Computed values

| formula | space group | system | theory | remark | result |
|---|---|---|---|---|---|
| Sr2Ca2Pb2P2BiSb | Cm | - | r2SCAN | - | calculated smallest valence-to-conduction band gap at the same k-point 0.735 eV |
| CuSi2P3 | Imm2 | - | vdW-DF-cx | - | mean atomic volume 18.2 Å^3/atom |
| LaNiO3 | Imma | - | PBEsol+DMFT | - | largest persistent d-electron local moment in the paramagnet 0.536 Bohr magnetons; maximum instantaneous local moment of a d shell 1.343 Bohr magnetons; quasiparticle mass renormalization 2.621 |
| Ti4RuPd | P4/mmm | -3% biaxial strain in the (001) plane, other dimensions held | HISS | - | calculated band gap 0.00 eV |
| BaCuGe2 | R-3m | - | PET-OMat-S (machine-learned potential) | - | elastic stiffness coefficient c44 38.92 GPa; νH 0.270; longitudinal sound velocity vl (polycrystalline) 3.663 km s⁻¹; transverse wave speed cT in a polycrystalline solid 2.056 km s⁻¹; θD^el 237.6 K |
| L12 Ni3Ge | - | - | PBEsol | - | mean atomic volume 11.0 Å^3/atom |
| Ti6GaO | R-3 | - | PBEsol | - | mean atomic volume 14.7 Å^3/atom |
| CoNiZnGe | I-4m2 | - | MVS | - | density of states within about 0.2 eV of the Fermi energy 0.570 states/eV per atom; average electron speed at the Fermi level 4.276 10⁵ m/s |
| Ti2Ru6B | Fm-3m | - | HSE06 | - | νH 0.328; longitudinal sound velocity vl (polycrystalline) 6.558 km s⁻¹; transverse wave speed cT in a polycrystalline solid 3.318 km s⁻¹; θD^el 468.8 K |
| cubic perovskite barium metatitanate | - | - | rigid-ion Morse (force field) | - | highest Γ-point phonon frequency of the simulation cell 771.8 cm^-1 |
| HfCu3Se4 | P-43m | - | r2SCAN+SOC | - | mean atomic volume 23.0 Å^3/atom |
| LaY2NC2 | P-3m1 | +2% biaxial strain in the (0001) plane | PBEsol | - | mean atomic volume 17.0 Å^3/atom |
| PbGe8Si3 | P3m1 | +0.75% shear strain between [1-100] and [11-20] | GFN1-xTB (tight binding) | - | ΔE vs. the undeformed cell 0.061 meV/atom; shear stress σs 0.156 GPa |
| SrMg2Zn2Ga2 | R-3m | - | r2SCAN | - | formation energy per atom -0.32 eV/atom |
| GaTaO4 | Cmmm | +3% uniaxial strain along [100] | r2SCAN | - | mean atomic volume 11.2 Å^3/atom |
| V3Re5 | P4/mmm | - | r2SCAN | - | density of states within about 0.2 eV of the Fermi energy 0.712 states/eV per atom |
| ZrNb2Al2 | P4/mbm | - | PBEsol | - | incompressibility 146 GPa |
| Sr2CoO3 | Immm | on the lattice of Ca2CoO3 | r2SCAN | - | lowest optical phonon frequency at Γ (imaginary shown as negative) -169.8 cm^-1 |
| V3Mo5 | P4/mmm | - | PBEsol | - | lowest optical phonon frequency at Γ (imaginary shown as negative) 71.18 cm^-1; phonon-limited in-plane resistivity ρab at room temperature 4.801 micro-ohm cm; c-axis electron-phonon resistivity at room temperature 5.638 micro-ohm cm; λe-ph 0.270; electron mean free path at room temperature 15.88 nm |
| Sr2Mg4Bi3Sb | Amm2 | - | r2SCAN+rVV10 | doubtful: it includes the strain energy of another functional's geometry | formation energy per atom -0.69 eV/atom |
| MgY2SiO6 | I4/m | - | HSE06 | - | crystal density 5.360 g/cm^3; avg. NN distance rNN 1.901 angstrom; a-axis lattice constant 5.214 angstrom; lattice parameter c 7.436 angstrom; mean distance d_avg of the 12 nearest atoms from the Y site 2.630 angstrom |
| ScAgCd2 | Fm-3m | +0.8% biaxial strain in the (111) plane | TM | - | density of states within about 0.2 eV of the Fermi energy 0.439 states/eV per atom; average electron speed at the Fermi level 5.628 10⁵ m/s; ΔE vs. the undeformed cell 1.106 meV/atom; average in-plane stress (σxx + σyy)/2 (tensile > 0) 1.513 GPa |
| Sr4SbTe2Cl | I4/mmm | -1.2% biaxial strain in the (100) plane | r2SCAN | - | ΔE vs. the undeformed cell 2.659 meV/atom; average in-plane stress (σxx + σyy)/2 (tensile > 0) -1.010 GPa |
| AgSn2Te3 | Immm | +1% uniaxial strain along [010] | r2SCAN | without LO-TO splitting | highest Γ-point phonon frequency 119 cm^-1 |